A substitutional Be impurity at the Al site in corundum (Al2O3) (global-minimum configuration found for each charge state) was studied in DFT-HSE06 (remark: the supercell may bias an open shell's anisotropy; not checked against measurements), where its algebraically smallest eigenvalue of Pij, the elastic dipole tensor, in the +1 charge state with EF at the valence-band edge (positive if the crystal expands) equals -3.2 eV, its intermediate principal component of the defect elastic dipole in charge state +1, Fermi energy at the valence-band maximum, positive for a defect that expands the host equals -2.3 eV and its most positive principal value of the elastic dipole tensor for charge state +1, Fermi level pinned at the VBM (positive for an expansive defect) equals 12.5 eV.

Ta on Hf's site in HfZrO4 (Pc) (an ordered alloy, in its lowest form at each charge) was studied in DFT-HSE06 (remark: not checked against measurements), where its algebraically smallest eigenvalue of Pij, the elastic dipole tensor, in the +1 charge state with EF at the valence-band edge (positive if the crystal expands) equals -7.4 eV, its intermediate principal component of the defect elastic dipole in charge state +1, Fermi energy at the valence-band maximum, positive for a defect that expands the host equals -5.4 eV and its most positive principal value of the elastic dipole tensor for charge state +1, Fermi level pinned at the VBM (positive for an expansive defect) equals -1.5 eV.

Mg on Zn's site next to interstitial F in InGaZnO4 (P2/m) (with its cations ordered, in its lowest form at each charge) was studied in DD-r²SCAN (remark: not checked against measurements), where its algebraically smallest eigenvalue of Pij, the elastic dipole tensor, in the -1 charge state with EF at the valence-band edge (positive if the crystal expands) equals 0.9 eV, its intermediate principal component of the defect elastic dipole in charge state -1, Fermi energy at the valence-band maximum, positive for a defect that expands the host equals 10.3 eV and its most positive principal value of the elastic dipole tensor for charge state -1, Fermi level pinned at the VBM (positive for an expansive defect) equals 13.4 eV.

Within DFT-HSE06, a substitutional F impurity at the O site paired with a vacancy on the In sublattice in bixbyite In2O3 (global-minimum configuration found for each charge state) (remark: not checked against measurements) is found to have an algebraically smallest eigenvalue of Pij, the elastic dipole tensor, in the -2 charge state with EF at the valence-band edge (positive if the crystal expands) of 4.8 eV, an intermediate principal component of the defect elastic dipole in charge state -2, Fermi energy at the valence-band maximum, positive for a defect that expands the host of 6.8 eV and a most positive principal value of the elastic dipole tensor for charge state -2, Fermi level pinned at the VBM (positive for an expansive defect) of 11.4 eV.

A substitutional W impurity at the Ge site in rutile GeO2 (P4_2/mnm) (global-minimum configuration found for each charge state) was studied in DFT-r2SCAN (remark: the supercell may bias an open shell's anisotropy; not checked against measurements), where its minimum principal component of the elastic dipole tensor for q = 0 (positive = expansive) equals 8.3 eV, its intermediate eigenvalue of the elastic dipole tensor in charge state 0 (positive for lattice expansion) equals 11.1 eV and its maximum eigenvalue of the elastic dipole tensor Pij for q = 0 (positive = expansive) equals 18.3 eV.

Within DFT-HSE06, Pb on Si's site in alpha-quartz SiO2 (P3221) (in its lowest form at each charge) (remark: the supercell may bias an open shell's anisotropy; not checked against measurements) is found to have an algebraically smallest eigenvalue of Pij, the elastic dipole tensor, in the -1 charge state with EF at the valence-band edge (positive if the crystal expands) of 0.8 eV, an intermediate principal component of the defect elastic dipole in charge state -1, Fermi energy at the valence-band maximum, positive for a defect that expands the host of 6.7 eV and a most positive principal value of the elastic dipole tensor for charge state -1, Fermi level pinned at the VBM (positive for an expansive defect) of 10.6 eV.

Within DD-r²SCAN, a substitutional Zn impurity in diamond cubic Si (global-minimum configuration found for each charge state) is found to have an algebraically smallest eigenvalue of Pij, the elastic dipole tensor, in the -1 charge state with EF at the valence-band edge (positive if the crystal expands) of -3.8 eV, an intermediate principal component of the defect elastic dipole in charge state -1, Fermi energy at the valence-band maximum, positive for a defect that expands the host of 3.7 eV and a most positive principal value of the elastic dipole tensor for charge state -1, Fermi level pinned at the VBM (positive for an expansive defect) of 3.7 eV.

A vacancy on the Ga sublattice paired with a vacancy on the O sublattice in beta-Ga2O3 (C2/m) (global-minimum configuration found for each charge state) was studied in DD-r²SCAN (remark: not checked against measurements), where its algebraically smallest eigenvalue of Pij, the elastic dipole tensor, in the -1 charge state with EF at the valence-band edge (positive if the crystal expands) equals -13.0 eV, its intermediate principal component of the defect elastic dipole in charge state -1, Fermi energy at the valence-band maximum, positive for a defect that expands the host equals 1.2 eV and its most positive principal value of the elastic dipole tensor for charge state -1, Fermi level pinned at the VBM (positive for an expansive defect) equals 5.3 eV.

Within DFT-HSE06, a Br interstitial defect in diamond (C) (lowest-energy state along the hop path) (remark: depends on the cell's size; the same calculation in r2SCAN missed its lab check) is found to have an algebraically smallest eigenvalue of Pij, the elastic dipole tensor, in the -1 charge state with EF at the valence-band edge (positive if the crystal expands) of 57.4 eV, an intermediate principal component of the defect elastic dipole in charge state -1, Fermi energy at the valence-band maximum, positive for a defect that expands the host of 57.7 eV and a most positive principal value of the elastic dipole tensor for charge state -1, Fermi level pinned at the VBM (positive for an expansive defect) of 103.9 eV.

Within DFT-HSE06, a H interstitial defect paired with a H interstitial defect in zinc blende Si0.5Ge0.5 (ordered alloy, lowest-energy configuration for each charge state) (remark: not checked against measurements) is found to have a minimum principal component of the elastic dipole tensor for q = 0 (positive = expansive) of 2.5 eV, an intermediate eigenvalue of the elastic dipole tensor in charge state 0 (positive for lattice expansion) of 2.8 eV and a maximum eigenvalue of the elastic dipole tensor Pij for q = 0 (positive = expansive) of 2.8 eV.

Within DFT-HSE06, an As interstitial defect in ferroelectric orthorhombic HfO2 (lowest-energy state along the hop path) (remark: a rival form or path lies close; not checked against measurements) is found to have an algebraically smallest eigenvalue of Pij, the elastic dipole tensor, in the -1 charge state with EF at the valence-band edge (positive if the crystal expands) of 20.6 eV, an intermediate principal component of the defect elastic dipole in charge state -1, Fermi energy at the valence-band maximum, positive for a defect that expands the host of 34.2 eV and a most positive principal value of the elastic dipole tensor for charge state -1, Fermi level pinned at the VBM (positive for an expansive defect) of 39.7 eV.

A substitutional Rh impurity at the Si site in beta-Si3N4 (global-minimum configuration found for each charge state) was studied in DFT-HSE06 (remark: the supercell may bias an open shell's anisotropy; not checked against measurements), where its algebraically smallest eigenvalue of Pij, the elastic dipole tensor, in the -1 charge state with EF at the valence-band edge (positive if the crystal expands) equals 3.3 eV, its intermediate principal component of the defect elastic dipole in charge state -1, Fermi energy at the valence-band maximum, positive for a defect that expands the host equals 17.7 eV and its most positive principal value of the elastic dipole tensor for charge state -1, Fermi level pinned at the VBM (positive for an expansive defect) equals 20.6 eV.

Within DFT-r2SCAN, a substitutional Zr impurity at the La site in hexagonal La2O3 (global-minimum configuration found for each charge state) (remark: not checked against measurements) is found to have an algebraically smallest eigenvalue of Pij, the elastic dipole tensor, in the -1 charge state with EF at the valence-band edge (positive if the crystal expands) of -5.2 eV, an intermediate principal component of the defect elastic dipole in charge state -1, Fermi energy at the valence-band maximum, positive for a defect that expands the host of -0.6 eV and a most positive principal value of the elastic dipole tensor for charge state -1, Fermi level pinned at the VBM (positive for an expansive defect) of 1.7 eV.

A substitutional Si impurity at the Zn site paired with a vacancy on the Zn sublattice in wurtzite ZnO (P6_3mc) (lowest-energy state along the hop path) was studied in DFT-HSE06 (remark: a rival form or path lies close; not checked against measurements), where its minimum principal component of the elastic dipole tensor for q = 0 (positive = expansive) equals -3.5 eV, its intermediate eigenvalue of the elastic dipole tensor in charge state 0 (positive for lattice expansion) equals -2.6 eV and its maximum eigenvalue of the elastic dipole tensor Pij for q = 0 (positive = expansive) equals 0.2 eV.

A substitutional N impurity at the O site paired with a H interstitial defect in cubic Y2O3 (Ia-3) (global-minimum configuration found for each charge state) was studied in DFT-r2SCAN (remark: the pair may not be bound; not checked against measurements), where its algebraically smallest eigenvalue of Pij, the elastic dipole tensor, in the -2 charge state with EF at the valence-band edge (positive if the crystal expands) equals 5.3 eV, its intermediate principal component of the defect elastic dipole in charge state -2, Fermi energy at the valence-band maximum, positive for a defect that expands the host equals 7.9 eV and its most positive principal value of the elastic dipole tensor for charge state -2, Fermi level pinned at the VBM (positive for an expansive defect) equals 9.8 eV.

A substitutional Al impurity at the Si site in B20 CoSi (P2_13) was studied in DFT-PBEsol (remark: not checked against measurements), where its lowest eigenvalue of the elastic dipole tensor (positive for lattice expansion) equals 2.4 eV, its intermediate eigenvalue of the elastic dipole tensor (positive for lattice expansion) equals 2.4 eV and its largest principal value of the elastic dipole tensor (positive for lattice expansion) equals 5.1 eV.

An Al interstitial defect in wurtzite GaN (lowest-energy state along the hop path) was studied in DFT-PBEsol (remark: a rival form or path lies close; not checked against measurements), where its algebraically smallest eigenvalue of Pij, the elastic dipole tensor, in the +1 charge state with EF at the valence-band edge (positive if the crystal expands) equals 12.5 eV, its intermediate principal component of the defect elastic dipole in charge state +1, Fermi energy at the valence-band maximum, positive for a defect that expands the host equals 18.4 eV and its most positive principal value of the elastic dipole tensor for charge state +1, Fermi level pinned at the VBM (positive for an expansive defect) equals 33.1 eV.

A substitutional Ni impurity at the Si site in sinoite (Si2N2O) (global-minimum configuration found for each charge state) was studied in DD-r²SCAN (remark: the supercell may bias an open shell's anisotropy; not checked against measurements), where its algebraically smallest eigenvalue of Pij, the elastic dipole tensor, in the -2 charge state with EF at the valence-band edge (positive if the crystal expands) equals 8.9 eV, its intermediate principal component of the defect elastic dipole in charge state -2, Fermi energy at the valence-band maximum, positive for a defect that expands the host equals 12.6 eV and its most positive principal value of the elastic dipole tensor for charge state -2, Fermi level pinned at the VBM (positive for an expansive defect) equals 20.4 eV.

Within RPBE, In on Rh's site next to a vacancy of Rh in Rh (Fm-3m) (in the lowest form on its migration path) (remark: the same calculation in PBEsol missed its lab check) is found to have a lowest eigenvalue of the elastic dipole tensor (positive for lattice expansion) of -0.4 eV, an intermediate eigenvalue of the elastic dipole tensor (positive for lattice expansion) of 2.0 eV and a largest principal value of the elastic dipole tensor (positive for lattice expansion) of 3.4 eV.

A substitutional F impurity at the C site paired with a substitutional P impurity at the Si site in 4H-SiC (global-minimum configuration found for each charge state) was studied in DFT-r2SCAN (remark: not checked against measurements), where its minimum principal component of the elastic dipole tensor for q = 0 (positive = expansive) equals -11.8 eV, its intermediate eigenvalue of the elastic dipole tensor in charge state 0 (positive for lattice expansion) equals 11.5 eV and its maximum eigenvalue of the elastic dipole tensor Pij for q = 0 (positive = expansive) equals 24.9 eV.

F on O's site in monoclinic ZrO2 (P21/c) (in its lowest form at each charge) was studied in DD-r²SCAN (remark: not checked against measurements), where its algebraically smallest eigenvalue of Pij, the elastic dipole tensor, in the +1 charge state with EF at the valence-band edge (positive if the crystal expands) equals -3.4 eV, its intermediate principal component of the defect elastic dipole in charge state +1, Fermi energy at the valence-band maximum, positive for a defect that expands the host equals 1.2 eV and its most positive principal value of the elastic dipole tensor for charge state +1, Fermi level pinned at the VBM (positive for an expansive defect) equals 2.7 eV.

Within DD-r²SCAN, a substitutional O impurity at the P site paired with a vacancy on the In sublattice in cubic InP (F-43m) (global-minimum configuration found for each charge state) is found to have an algebraically smallest eigenvalue of Pij, the elastic dipole tensor, in the -1 charge state with EF at the valence-band edge (positive if the crystal expands) of -17.3 eV, an intermediate principal component of the defect elastic dipole in charge state -1, Fermi energy at the valence-band maximum, positive for a defect that expands the host of -13.8 eV and a most positive principal value of the elastic dipole tensor for charge state -1, Fermi level pinned at the VBM (positive for an expansive defect) of -6.4 eV.

As on the Ga site in CuAu-I ordered In0.5Ga0.5As (P-4m2) (ordered alloy, lowest-energy configuration for each charge state) was studied in DD-r²SCAN (remark: not checked against measurements), where its algebraically smallest eigenvalue of Pij, the elastic dipole tensor, in the +2 charge state with EF at the valence-band edge (positive if the crystal expands) equals 0.3 eV, its intermediate principal component of the defect elastic dipole in charge state +2, Fermi energy at the valence-band maximum, positive for a defect that expands the host equals 5.2 eV and its most positive principal value of the elastic dipole tensor for charge state +2, Fermi level pinned at the VBM (positive for an expansive defect) equals 5.2 eV.

Within RPBE, a substitutional Ni impurity at the Sc site in L12 Al3Sc (remark: not checked against measurements) is found to have a lowest eigenvalue of the elastic dipole tensor (positive for lattice expansion) of -3.8 eV, an intermediate eigenvalue of the elastic dipole tensor (positive for lattice expansion) of -3.8 eV and a largest principal value of the elastic dipole tensor (positive for lattice expansion) of 0.6 eV.